Simulation summary

compound, symmetry, method, result
La2AlSi2, "Pbam, #55", r²SCAN, mean interband ε2 from 800 to 2500 nm 32
CaAg2Au4Al, "R-3m, #166", r²SCAN, permittivity at 633 nm (ε1) -20; permittivity at 633 nm (ε2) 18
NaAgPo, "P4/nmm, #129", r²SCAN+rVV10, calculated band gap 0.1 eV
CrFe2Ni, "I4/mmm, #139", r²SCAN, log moment slope with log volume 1.00; hydrostatic bulk modulus 155 GPa
C3H5CdCl3N2, "C2/c, #15", r²SCAN+rVV10, mean Bader charge (Cd) 1.22 e; mean Bader charge (C) 0.31 e; mean Bader charge (N) -0.84 e; mean Bader charge (H) 0.31 e; mean Bader charge (Cl) -0.67 e
Sc5Sb3S, "P63/mcm, #193", r²SCAN, volume 21 Å³ per atom
lanthanum nitride, "Pmmn, #59", r²SCAN shifted to the HSE06 gap, refractive index at 589 nm (along a) 2.88; refractive index at 589 nm (along b) 2.74; refractive index at 589 nm (along c) 2.85
Mg5ZnGa, "P4/mmm, #123", r²SCAN, unscreened plasma energy of free electrons 7.28 eV; least unscreened plasma energy over polarisations 7.11 eV; lowest plasmon 11.69 eV; plasmonic quality −ε1/ε2 at 633 nm 1.4; sunlight absorbed by an opaque piece 19 %; daylight through a 10 nm film 20 %